DFT results

According to HSE06 with spin-orbit coupling where it matters, averaged at 300 K, alpha-tin(II) sulfide (space group Pnma, #62) has a ⟨m_h*⟩ (HSE06) of 0.48 m_0. When it is measured, the hole mass is 0.95 m_e (orthorhombic, density-of-states).
At the DFT-HSE06 level, tetragonal BeCdS2 (space group I-42d, #122) shows a calculated min. direct gap of 3.53 eV.
At the Boltzmann equation in r2SCAN level, monoclinic CrFeO6Y2 (space group P21/c, #14) (temperature: 300) (remark: without scattering by spins) shows a directionally averaged lattice thermal conductivity κ_L at 300 K from the r2SCAN phonon BTE of 6.56 W/(m K), a worst-direction phonon thermal conductivity k_ph at 300 K (Boltzmann transport, r2SCAN) of 6.18 W/(m K) and a κ_L anisotropy (max/min) at 300 K from the r²SCAN phonon BTE of 1.10.
At the r2SCAN+rVV10 level, monoclinic S2Te2Y3 (space group C2/m, #12) shows an atomic volume of 27.6 Å3/atom.
According to DFT-r2SCAN, rhombohedral Co5MgTi4 (space group R-3m, #166) has a bulk modulus B_0 of 149 GPa.
According to r2SCAN+U, monoclinic Bi2NiO6Tc (space group C2/c, #15) (remark: the magnetic order is undecided) has a largest atom-resolved magnetic moment of 1.69 Bohr magnetons, a net magnetization of 0.09 T and an energy advantage of parallel spin alignment over the best alternative arrangement of -19 meV per magnetic atom.
At the r2SCAN+rVV10 level, orthorhombic BeMoRu (space group Pnma, #62) shows a hyperbolic bandwidth of 0.00 eV, a chroma C* of 2, a CIE L* of 84, an a* (redness/greenness) of 0.00, a b* value of -2 and a minimum ħω_p over polarizations of 2.13 eV.
According to Boltzmann equation in r2SCAN, with Cu's mass set to 30.4, chalcopyrite CuAlS2 (space group I-42d) (temperature: 300, mass of: Cu, mass: 30.4) has an off-diagonal share of the phonon thermal conductivity at 300 K from r2SCAN Boltzmann transport with one atomic species assigned a different mass of 1.55 %, a four-phonon contribution to the total scattering rate of heat-carrying phonons at 300 K with one element's mass modified (BTE, r2SCAN) of 12.8 %, a phonon MFP at 50% κ_L accumulation at 300 K from the r2SCAN BTE with the atomic mass of one element modified of 179.2 nm, a κ_L along a at 300 K (BTE, r2SCAN, one element's mass modified) of 11.36 W/(m K), a κ_L along b at 300 K (r2SCAN, phonon BTE, modified mass for one element) of 11.36 W/(m K) and a c-axis lattice thermal conductivity at 300 K from the Boltzmann transport equation in r2SCAN with the atomic mass of one element altered of 11.89 W/(m K).
According to DFT-r2SCAN, tetragonal ordered Mg0.5Zn0.5O (space group I-42d, #122) has a calculated density of 4.28 g/cm3, an E_hull (compound itself excluded from the hull) of 69 meV per atom and an atomisation energy per atom of 4.45 eV/atom.
At the DFT-r2SCAN level, the (01-11) surface of trigonal As2MnTi (space group P-3m1, #164) shows a work function Φ of 4.15 eV.
According to DFT-r2SCAN, the (001) surface of orthorhombic Nb2O10Ra5 (space group Cmc21, #36) has a surface energy of 0.53 J/m^2.
At the Eliashberg theory (on r2SCAN's linear response, with PBEsol's spin-orbit correction) level, rhombohedral B6Ir9Y2 (space group R-3m, #166) (spin-orbit: if heavy) shows an isotropic Eliashberg T_c of 0.0 K, a T_c (anisotropic Eliashberg, r2SCAN, any SOC correction included) of 0.0 K, an electron-phonon coupling constant λ of 0.24, a r2SCAN logarithmically averaged phonon energy ħω_log, with the spin-orbit coupling correction if any of 18.7 meV, a Sommerfeld coefficient γ (r2SCAN, SOC-corrected where applicable) of 8.58 mJ/(mol K²) and a λ_ep⟨(ħω)²⟩ in r²SCAN, including any correction for spin–orbit coupling of 290 meV².